low quartz (silica), C(O)–P(Si) center, charge 0, spin 1/2, about C1 symmetry, nucleus: O with 2 Si at 1.60 to 1.62 Å, 2.77 Å from the atom with the most spin
functional: DFT-HSE06
isotropic ¹⁷O hyperfine coupling a: -2.22 MHz
axial ¹⁷O hyperfine coupling b (A∥ = a + 2b): -0.95 MHz
quadrupole coupling eQVzz/h of ¹⁷O: -5.30 MHz
field-gradient asymmetry η: 0.24
net spin on the atom (in its Voronoi cell): 0.004 electrons
net p spin on the atom (in its PAW sphere): 0.003 electrons

monoclinic HfO2 [P21/c], La on Hf's site next to a vacancy of O, charge +2, spin 1/2, on the O site with 3 Hf at a mean 2.08 Å, about C1 symmetry, nucleus: O with 3 Hf at 2.04 to 2.14 Å, 2.77 Å from the atom with the most spin
functional: r2SCAN on HSE06 geometries
remark: in a test radical the isotropic part was over 25% off the all-electron value
isotropic ¹⁷O hyperfine coupling a: -9.16 MHz
axial ¹⁷O hyperfine coupling b (A∥ = a + 2b): -8.98 MHz

wurtzite zinc oxide, V(O)–V(Zn) center, charge +1, spin 1/2, about C1 symmetry, nucleus: O with 4 Zn at 1.95 to 1.98 Å, 3.02 Å from the atom with the most spin
functional: r2SCAN on HSE06 geometries
remark: in a test radical the isotropic part was over 25% off the all-electron value
isotropic ¹⁷O hyperfine coupling a: -4.98 MHz
axial ¹⁷O hyperfine coupling b (A∥ = a + 2b): -7.64 MHz

corundum (alumina), La(Al) defect, charge +2, spin 1, about C1 symmetry, nucleus: O with 3 Al at 1.87 to 1.95 Å, 1 O at 2.10 Å and 1 La at 2.23 Å, 2.1 Å from the atom with the most spin
functional: DFT-HSE06
isotropic ¹⁷O hyperfine coupling a: -37.2 MHz
axial ¹⁷O hyperfine coupling b (A∥ = a + 2b): -31.2 MHz
quadrupole coupling eQVzz/h of ¹⁷O: -5.49 MHz
field-gradient asymmetry η: 0.33
net spin on the atom (in its Voronoi cell): 0.366 electrons
net s spin on the atom (in its PAW sphere): 0.011 electrons

magnesium oxide (MgO) [Fm-3m, #225], V(Mg) defect, charge -1, spin 1/2, about C4v symmetry, nucleus: O with 5 Mg at 2.14 to 2.22 Å, with the most spin
functional: r2SCAN on HSE06 geometries
remark: HSE06, which gave the structure, may spread the hole too far; in a test radical the isotropic part was over 25% off the all-electron value
isotropic ¹⁷O hyperfine coupling a: -74.0 MHz
axial ¹⁷O hyperfine coupling b (A∥ = a + 2b): -86.9 MHz

beta-silicon nitride [P63/m, #176], O(i)–O(i) center, charge -1, spin 1/2, about C1 symmetry, nucleus: O with 2 Si at 1.59 to 1.79 Å, part of the defect, 2.64 Å from the atom with the most spin
functional: DD-PBE0 on HSE06 geometries
isotropic ¹⁷O hyperfine coupling a: 0.75 MHz
axial ¹⁷O hyperfine coupling b (A∥ = a + 2b): 0.21 MHz
quadrupole coupling eQVzz/h of ¹⁷O: 4.42 MHz
net spin on the atom (in its Voronoi cell): -0.004 electrons

β-gallium oxide [C2/m, #12], Ni(Ga) defect, charge -1, spin 1, on the Ga site with 6 O at a mean 2.00 Å, about Cs symmetry, nucleus: O with 3 Ga at 1.84 to 2.03 Å and 1 Ni at 2.06 Å, 2.06 Å from the atom with the most spin
functional: DD-PBE0 on HSE06 geometries
isotropic ¹⁷O hyperfine coupling a: -19.5 MHz
axial ¹⁷O hyperfine coupling b (A∥ = a + 2b): -4.39 MHz
quadrupole coupling eQVzz/h of ¹⁷O: -3.10 MHz
net spin on the atom (in its Voronoi cell): 0.039 electrons

monoclinic ZrO2 [P21/c], interstitial N, charge -2, spin 1/2, about C1 symmetry, nucleus: O with 4 Zr at 2.09 to 2.87 Å, 2.42 Å from the atom with the most spin
functional: DD-PBE0 on HSE06 geometries
remark: this charge is never the stable one
isotropic ¹⁷O hyperfine coupling a: -1.07 MHz
axial ¹⁷O hyperfine coupling b (A∥ = a + 2b): -2.87 MHz
quadrupole coupling eQVzz/h of ¹⁷O: 1.75 MHz
net spin on the atom (in its Voronoi cell): 0.018 electrons

IGZO (InGaZnO4) [P2/m, #10], Al(Ga)–F(i) center, Ga and Zn ordered in rows, charge 0, spin 1/2, about C1 symmetry, nucleus: O with 1 Ga at 1.83 Å, 1 Al at 2.07 Å and 1 Zn at 2.20 Å, with the most spin
functional: r2SCAN on HSE06 geometries
remark: in a test radical the isotropic part was over 25% off the all-electron value
isotropic ¹⁷O hyperfine coupling a: -83.4 MHz
axial ¹⁷O hyperfine coupling b (A∥ = a + 2b): -99.6 MHz

ordered Hf0.5Zr0.5O2 [Pc, #7], N(O) defect, polar orthorhombic phase, Hf and Zr in alternate (001) planes, charge 0, spin 1/2, on the O site with 2 Hf and 1 Zr at a mean 2.11 Å, about C1 symmetry, nucleus: O with 2 Hf at 2.04 to 2.16 Å and 1 Zr at 2.15 Å, 2.67 Å from the atom with the most spin
functional: DFT-HSE06
remark: this charge is never the stable one
isotropic ¹⁷O hyperfine coupling a: -15.1 MHz
axial ¹⁷O hyperfine coupling b (A∥ = a + 2b): -7.50 MHz
quadrupole coupling eQVzz/h of ¹⁷O: 1.73 MHz
field-gradient asymmetry η: 0.39
net spin on the atom (in its Voronoi cell): 0.043 electrons
net s spin on the atom (in its PAW sphere): 0.002 electrons

zircon-type hafnium silicate, N(O) defect, charge 0, spin 1/2, about Cs symmetry, nucleus: O with 1 Si at 1.63 Å and 2 Hf at 2.11 to 2.28 Å, 2.82 Å from the atom with the most spin, mean of 2 alike
functional: DD-PBE0 on HSE06 geometries
isotropic ¹⁷O hyperfine coupling a: -8.06 MHz
axial ¹⁷O hyperfine coupling b (A∥ = a + 2b): -3.68 MHz
net spin on the atom (in its Voronoi cell): 0.021 electrons